## GdNbO4 (I41/amd), on the lattice of GdVO4
PBEsol results
remark: without LO-TO splitting
highest optical phonon frequency at Γ: 958 cm⁻¹

## orthorhombic BaMgAl2Ga (F222)
HSE06 results
calculated energy gap: 0.00 eV

## anti-CdI2-type Ti2O
optB88-vdW results
calculated energy gap: 0.00 eV

## tetragonal Zr2AgZn (P4/mmm)
rev-vdW-DF2 results
N(E) within ~0.2 eV of E_F: 0.980 states/eV per atom
Fermi velocity averaged over the Fermi surface: 3.422 10⁵ m/s